Computed values

SnGe2N4 (Fd-3m), neutral Sn vacancy, 28-atom cell, from the pure elements | r²SCAN+D3(BJ) | defect formation enthalpy ΔH<sub>f</sub> 8.06 eV
(11-20)-oriented hexagonal Ru<sub>3</sub>Ir surface (P-6m2), 6.7 Å film | HSE (remark: doubtful: it includes the strain energy of another functional's geometry) | surface energy σ 3.74 J/m2